Within SevenNet-0 (machine-learned potential), monoclinic ZnGa2SeS3 (Cm) is found to have a formation energy of -0.70 eV/atom.